Computed values

Crystal	Case	Theory	Remark	Result
gas-phase reaction NbPhCl4 → NbCl4 + Ph	-	CCSD(T)//PBE0-D3(BJ)	not checked against measurements	bond dissociation enthalpy (BDE) at 298 K 211.6 kJ mol⁻¹
gas-phase reaction ZnH(NEt2) → ZnH + NEt2	-	CCSD(T)//PBE0-D3(BJ)	not checked against measurements	bond dissociation enthalpy (BDE) at 298 K 325.9 kJ mol⁻¹
gas-phase reaction Ru(acac)2 → Ru(acac) + acac	acac: acetylacetonato	ωB97M-V//PBE0-D3(BJ)	not checked against measurements; a ground state's spin is unsure	bond dissociation enthalpy (BDE) at 298 K 429.6 kJ mol⁻¹; ΔG_rxn at 298 K and 1 bar 366 kJ mol⁻¹; ΔG_rxn at 500 K and 1 bar 321 kJ mol⁻¹; ΔG_rxn at 700 K and 1 bar 276 kJ mol⁻¹
gas-phase reaction PCl2 → PCl + Cl	-	ωB97M-V//PBE0-D3(BJ)	-	bond dissociation enthalpy (BDE) at 298 K 331.9 kJ mol⁻¹; ΔG_rxn at 298 K and 1 bar 298 kJ mol⁻¹; ΔG_rxn at 500 K and 1 bar 274 kJ mol⁻¹; ΔG_rxn at 700 K and 1 bar 251 kJ mol⁻¹
the gas-phase reaction SiEt → Si + Et	-	CCSD(T)//PBE0-D3(BJ)	-	bond dissociation enthalpy (BDE) at 298 K 268.5 kJ mol⁻¹
gas-phase reaction WCl2(NH2)4 → WCl(NH2)4 + Cl	-	ωB97M(2)//PBE0-D3(BJ)	-	bond dissociation enthalpy (BDE) at 298 K 245.1 kJ mol⁻¹
gas-phase reaction BCl3(NH2Me) → BCl3 + MeNH2	-	CCSD(T)//PBE0-D3(BJ)	-	bond dissociation enthalpy (BDE) at 298 K 127.8 kJ mol⁻¹
gas-phase reaction SiCl3(NEt2) → SiCl2(NEt2) + Cl	-	r²SCAN-D4//PBE0-D3(BJ)	-	bond dissociation enthalpy (BDE) at 298 K 447.5 kJ mol⁻¹
the gas-phase reaction PH2(NMe2) → PH2 + NMe2	-	CCSD(T)//PBE0-D3(BJ)	not checked against measurements	bond dissociation enthalpy (BDE) at 298 K 276.0 kJ mol⁻¹
gas-phase reaction Al(CH2tBu)Cl2 → AlCl2 + CH2tBu	-	ωB97M(2)//PBE0-D3(BJ)	not checked against measurements	bond dissociation enthalpy (BDE) at 298 K 340.7 kJ mol⁻¹
gas-phase reaction PH2Et → PH2 + Et	-	ωB97M-V//PBE0-D3(BJ)	-	bond dissociation enthalpy (BDE) at 298 K 295.2 kJ mol⁻¹; ΔG_rxn at 298 K and 1 bar 242 kJ mol⁻¹; ΔG_rxn at 500 K and 1 bar 205 kJ mol⁻¹; ΔG_rxn at 700 K and 1 bar 169 kJ mol⁻¹
the gas-phase reaction GeF4(C2H4) → GeF4 + C2H4	-	PBE0-D3(BJ)	not checked against measurements; a ligand is only loosely held	bond dissociation enthalpy (BDE) at 298 K 8.8 kJ mol⁻¹; ΔS_rxn at 298 K and 1 bar 100 J/(mol K)
gas-phase reaction AsH2(OH) → AsH2 + OH	-	PBE0-D3(BJ)	not checked against measurements	bond dissociation enthalpy (BDE) at 298 K 313.0 kJ mol⁻¹; ΔS_rxn at 298 K and 1 bar 146 J/(mol K)
gas-phase reaction Hf(OMe)4(SMe2) → Hf(OMe)4 + Me2S	-	PBE0-D3(BJ)	not checked against measurements	bond dissociation enthalpy (BDE) at 298 K 40.3 kJ mol⁻¹; ΔS_rxn at 298 K and 1 bar 148 J/(mol K)
gas-phase reaction In(nacnac)3 → In(nacnac)2 + nacnac	nacnac: N,N'-dimethyl-2,4-pentanediiminato	ωB97M-V//PBE0-D3(BJ)	not checked against measurements	bond dissociation enthalpy (BDE) at 298 K 352.9 kJ mol⁻¹; ΔG_rxn at 298 K and 1 bar 276 kJ mol⁻¹; ΔG_rxn at 500 K and 1 bar 224 kJ mol⁻¹; ΔG_rxn at 700 K and 1 bar 173 kJ mol⁻¹
gas-phase reaction RhCp(C2H4)2 → Rh(C2H4)2 + Cp	-	r²SCAN-D4//PBE0-D3(BJ)	not checked against measurements	bond dissociation enthalpy (BDE) at 298 K 336.0 kJ mol⁻¹